Computed values

compound	symmetry	theory	minimum optical phonon frequency ω_min at the Γ point (imaginary modes negative) [1/cm]
ordered Sr0.5Ca0.5HfO3	Amm2, #38	SevenNet-0 (machine-learned potential)	60.76